DFT results

B2Ir2La [Fddd, no. 70] by r2SCAN, with independent particles => optical constant k of the film at 193 nm 1.87, 193 nm refractive index (RI) of the film 2.19, thickness for OD 3 at 193 nm 56 nm
Mn3NiP2 [P-62m] by r2SCAN, with independent particles => optical constant k of the film at 193 nm 2.00, 193 nm refractive index (RI) of the film 2.10, thickness for OD 3 at 193 nm 52 nm
C4MoNTi4 [R-3m, no. 166] by r2SCAN, with independent particles => optical constant k of the film at 193 nm 2.24, 193 nm refractive index (RI) of the film 2.04, thickness for OD 3 at 193 nm 47 nm
CdZnSn2Sb4 [I-4] by r2SCAN+rVV10 with the gap of HSE06, with independent particles => optical constant k of the film at 193 nm 2.29, 193 nm refractive index (RI) of the film 0.97
RbSc5Te8 [C2/m, no. 12] by r2SCAN+rVV10 with the gap of HSE06, with independent particles => optical constant k of the film at 193 nm 1.43, 193 nm refractive index (RI) of the film 1.75
Cu4Pd [Cmmm, no. 65] by r2SCAN, with independent particles => optical constant k of the film at 193 nm 1.61, 193 nm refractive index (RI) of the film 1.12
Ba2O6RuTl [C2/m, no. 12] by r2SCAN with the gap of HSE06, with independent particles => optical constant k of the film at 193 nm 1.06, 193 nm refractive index (RI) of the film 1.71
Fe2P-type Mn2P [P-62m, no. 189] by r2SCAN, with independent particles => optical constant k of the film at 193 nm 1.87, 193 nm refractive index (RI) of the film 2.02
Au3Cd5Rb [Cmcm, no. 63] by r2SCAN, with independent particles => optical constant k of the film at 193 nm 1.12, 193 nm refractive index (RI) of the film 0.75
TiP-type HfAs [P63/mmc] by r2SCAN, with independent particles => optical constant k of the film at 193 nm 2.30, 193 nm refractive index (RI) of the film 2.07, thickness for OD 3 at 193 nm 46 nm
Se3V2 [C2/m, no. 12] by r2SCAN+rVV10 with the gap of HSE06, with independent particles => optical constant k of the film at 193 nm 1.63, 193 nm refractive index (RI) of the film 1.31
CaFe2Si2 [I4/mmm, no. 139] by r2SCAN, with independent particles => optical constant k of the film at 193 nm 1.83, 193 nm refractive index (RI) of the film 1.79
Heusler MnNi2Sn by r2SCAN, with independent particles => optical constant k of the film at 193 nm 1.80, 193 nm refractive index (RI) of the film 1.94, thickness for OD 3 at 193 nm 59 nm
MgIr3 [P63/mmc] by r2SCAN, with independent particles => optical constant k of the film at 193 nm 2.02, 193 nm refractive index (RI) of the film 1.35, thickness for OD 3 at 193 nm 55 nm
Y6VO12 [R-3] by r2SCAN, with independent particles => optical constant k of the film at 193 nm 0.45, 193 nm refractive index (RI) of the film 2.20
RuRh2 [I4/mmm] by r2SCAN, with independent particles => optical constant k of the film at 193 nm 2.21, 193 nm refractive index (RI) of the film 0.72, thickness for OD 3 at 193 nm 52 nm
CPbTm3 [Pm-3m, no. 221] by r2SCAN, with independent particles => optical constant k of the film at 193 nm 1.83, 193 nm refractive index (RI) of the film 0.89
SnTbTe [P4/nmm, no. 129] by r2SCAN, with independent particles => optical constant k of the film at 193 nm 2.27, 193 nm refractive index (RI) of the film 1.34
bcc Fe by r2SCAN, with independent particles => optical constant k of the film at 193 nm 1.56, 193 nm refractive index (RI) of the film 0.81, thickness for OD 3 at 193 nm 74 nm
TiW3P4 [P-6m2] by r2SCAN, with independent particles => optical constant k of the film at 193 nm 2.74, 193 nm refractive index (RI) of the film 2.52, thickness for OD 3 at 193 nm 37 nm
AsMnNi6 [P4/mmm, no. 123] by r2SCAN, with independent particles => optical constant k of the film at 193 nm 1.94, 193 nm refractive index (RI) of the film 1.45
Cd2RhTh [Fm-3m, no. 225] by r2SCAN, with independent particles => optical constant k of the film at 193 nm 1.83, 193 nm refractive index (RI) of the film 1.67
Fe7N2Pt [P4/mmm, no. 123] by r2SCAN, with independent particles => optical constant k of the film at 193 nm 2.17, 193 nm refractive index (RI) of the film 1.48
Li3Mg2Sn3 [C2/m, no. 12] by r2SCAN+rVV10, with independent particles => optical constant k of the film at 193 nm 1.86, 193 nm refractive index (RI) of the film 0.39
C15 HfW2 by r2SCAN, with independent particles => optical constant k of the film at 193 nm 2.40, 193 nm refractive index (RI) of the film 2.28, thickness for OD 3 at 193 nm 43 nm
Mn3Nb6O11 [P-3m1, no. 164] by r2SCAN+U with the gap of HSE06, with independent particles => optical constant k of the film at 193 nm 1.25, 193 nm refractive index (RI) of the film 1.96
L12 Al3Ho by r2SCAN, with independent particles => optical constant k of the film at 193 nm 2.44, 193 nm refractive index (RI) of the film 0.91, thickness for OD 3 at 193 nm 46 nm
GaO6TaTi [P42nm, no. 102] by r2SCAN with the gap of HSE06, with independent particles => optical constant k of the film at 193 nm 0.92, 193 nm refractive index (RI) of the film 2.37
In4SbS8 [Cm] by r2SCAN+rVV10, with independent particles => optical constant k of the film at 193 nm 1.64, 193 nm refractive index (RI) of the film 2.03
GePr4SbTe2 [P2/m, no. 10] by r2SCAN+rVV10, with independent particles => optical constant k of the film at 193 nm 2.15, 193 nm refractive index (RI) of the film 1.51
Co7Mn [I4/mmm, no. 139] by r2SCAN, with independent particles => optical constant k of the film at 193 nm 1.79, 193 nm refractive index (RI) of the film 1.26
ErMn6Ge6 [P6/mmm] by r2SCAN, with independent particles => optical constant k of the film at 193 nm 2.53, 193 nm refractive index (RI) of the film 1.71, thickness for OD 3 at 193 nm 42 nm